DFT results

r2SCAN meta-GGA run on CaAu2F8 in I422 finished: slope of E_g versus pressure = -15.9 meV/GPa, calculated change in band gap per unit volumetric strain = 0.63 eV, calculated slope of the minimum direct gap vs. ln(V/V_0) = 0.63 eV, bulk modulus B = 39.4 GPa
r2SCAN meta-GGA run on Ag2CuP4O12 in C2/c finished: slope of E_g versus pressure = 2.7 meV/GPa, calculated change in band gap per unit volumetric strain = -0.11 eV, calculated slope of the minimum direct gap vs. ln(V/V_0) = -0.17 eV, slope of ln(magnetic moment) vs. ln(volume) = 0.01, bulk modulus B = 41.1 GPa